First-principles data

When a-Al2O3-La2O3-Ta2O5 (34 mol% La2O3 and 15 mol% Ta2O5, balance Al2O3) is calculated with r²SCAN (remark: a learned potential made the glass), the static dielectric constant is 15.5.
We ran r²SCAN on amorphous HfO2-doped Y2O3 (11.3 mol% HfO2) (remark: a learned potential made the glass) and found that its static dielectric constant is 18.2.
When amorphous BaO/B2O3-doped SiO2 (15.9 mol% BaO and 5.8 mol% B2O3) is calculated with r2SCAN+rVV10 (remark: a learned potential made the glass), the density is 2.808 g/cm³, the Young's modulus is 56.7 GPa, the mean coordination of the cations is 4.42, the mean bond length is 1.907 Å and the formation energy is -3.00 eV/atom.
When amorphous Sb40Se32Te28 is calculated with r2SCAN with HSE06's shift (remark: a learned potential made the glass; this method failed a lab check: Tauc gap, between like materials), the calculated Tauc gap is 0.934 eV.
When W52Si26Zr22 metallic glass is calculated with r²SCAN (remark: a learned potential made the glass), the density is 12.09 g/cm³, the mean coordination is 12.2, the mean bond length is 2.887 Å and the formation energy is -0.0549 eV/atom.
We ran r2SCAN with HSE06's shift on a-Te64S26Ge10 (remark: a learned potential made the glass) and found that its refractive index at 1550 nm is 4.057.
We ran r²SCAN on amorphous Hf54Ti35Y11 oxide (remark: a learned potential made the glass) and found that its static dielectric constant is 22.7.
We ran r2SCAN with HSE06's shift on a-Sb30Ge29Te22Se19 (remark: a learned potential made the glass) and found that its refractive index at 1550 nm is 4.696.
When a-Se49Sb29Ge22 is calculated with r2SCAN+rVV10 (remark: a learned potential made the glass), the density is 5.097 g/cm³, the Young's modulus is 23.4 GPa, the mean coordination is 2.77, the mean bond length is 2.580 Å and the formation energy is -0.118 eV/atom.
We ran r2SCAN+rVV10 on a-Ga0.89In0.11O1.5 (remark: a learned potential made the glass) and found that its density is 5.520 g/cm³, its Young's modulus is 123 GPa, its mean coordination of the cations is 4.75, its mean bond length is 1.930 Å and its formation energy is -1.98 eV/atom.
We ran r²SCAN on a-La2O3-TiO2-Al2O3 (40.2 mol% La2O3 and 17.3 mol% Al2O3, balance TiO2) (remark: a learned potential made the glass) and found that its static dielectric constant is 20.1.
We ran r²SCAN on a-Hf0.93La0.07OxNy (N/(N+O) = 0.35) (remark: a learned potential made the glass) and found that its static dielectric constant is 23.4.
We ran r2SCAN with HSE06's shift on a-Ge46Se31Ga12Sb11 (remark: a learned potential made the glass; this method failed a lab check: Tauc gap, between like materials) and found that its calculated Tauc gap is 0.589 eV.
When a-In2O3-WO3-SnO2 (18.8 mol% WO3 and 10.3 mol% SnO2, balance In2O3) is calculated with r²SCAN (remark: a learned potential made the glass), the static dielectric constant is 17.8.
We ran r2SCAN with HSE06's shift on a-Te67As33 (remark: a learned potential made the glass; this method failed a lab check: Tauc gap, between like materials) and found that its calculated Tauc gap is 0.712 eV.
We ran r2SCAN+rVV10 on amorphous Al53La19Y18Hf10 oxynitride with 21% N (remark: a learned potential made the glass) and found that its density is 4.966 g/cm³, its Young's modulus is 116 GPa, its mean coordination of the cations is 5.16, its mean bond length is 2.128 Å and its formation energy is -3.04 eV/atom.
We ran r²SCAN on a-Al0.64Si0.24Ca0.12OxNy (N/(N+O) = 0.17) (remark: a learned potential made the glass) and found that its static dielectric constant is 8.31.
We ran r²SCAN on amorphous Ta66Hf18Sr11Lu5 oxide (remark: a learned potential made the glass) and found that its static dielectric constant is 18.9.
When amorphous Al53B28Na14Ge5 oxide is calculated with r²SCAN (remark: a learned potential made the glass), the static dielectric constant is 6.87.
We ran r2SCAN with HSE06's shift on amorphous As48In17Se35 (remark: a learned potential made the glass) and found that its refractive index at 1550 nm is 3.449.
When amorphous Si48C24B17N11 at 2.307 g/cm³ is calculated with r²SCAN (remark: a learned potential made the glass), the static dielectric constant is 14.7.
When a-Ge50Te44Ga6 is calculated with r2SCAN with HSE06's shift (remark: a learned potential made the glass; this method failed a lab check: Tauc gap, between like materials), the calculated Tauc gap is 0.449 eV.
When a-La0.48Si0.47Ti0.05OxNy (N/(N+O) = 0.1) is calculated with a learned potential, the density is 4.635 g/cm³, the number density is 68.70 atoms/nm³ and the mean coordination of the cations is 5.672.
When a-Se73As14Te13 is calculated with r2SCAN with HSE06's shift (remark: a learned potential made the glass; this method failed a lab check: Tauc gap, between like materials), the calculated Tauc gap is 1.19 eV.
We ran r²SCAN on a-Al2O3-HfO2-Y2O3 (33.3 mol% HfO2 and 5.8 mol% Y2O3, balance Al2O3) (remark: a learned potential made the glass) and found that its static dielectric constant is 12.2.
We ran r2SCAN with HSE06's shift on amorphous Si68B32 oxide (remark: a learned potential made the glass) and found that its calculated Tauc gap is 8.26 eV and its refractive index at 633 nm is 1.459.
When a-La0.88Si0.12OxNy (N/(N+O) = 0.22) is calculated with r2SCAN with HSE06's shift (remark: a learned potential made the glass), the calculated Tauc gap is 3.34 eV and the refractive index at 633 nm is 2.192.
When a-Hf0.68Si0.32O2 is calculated with r2SCAN+rVV10 (remark: a learned potential made the glass), the density is 7.029 g/cm³, the Young's modulus is 119 GPa, the mean coordination of the cations is 5.50, the mean bond length is 1.988 Å and the formation energy is -3.45 eV/atom.
We ran r2SCAN with HSE06's shift on a-HfO2-TiO2-SrO (16 mol% TiO2 and 9 mol% SrO, balance HfO2) (remark: a learned potential made the glass) and found that its calculated Tauc gap is 4.44 eV and its refractive index at 633 nm is 2.096.
When a-Te54Sb36Ge10 is calculated with r2SCAN with HSE06's shift (remark: a learned potential made the glass; this method failed a lab check: Tauc gap, between like materials), the calculated Tauc gap is 0.616 eV.
When a-Si0.7Ba0.2La0.1OxNy (N/(N+O) = 0.16) is calculated with r²SCAN (remark: a learned potential made the glass), the static dielectric constant is 9.52.
When amorphous Sn29Al25In24Ga22 oxide is calculated with r2SCAN+rVV10 (remark: a learned potential made the glass), the density is 5.771 g/cm³, the Young's modulus is 138 GPa, the mean coordination of the cations is 5.34, the mean bond length is 2.007 Å and the formation energy is -2.16 eV/atom.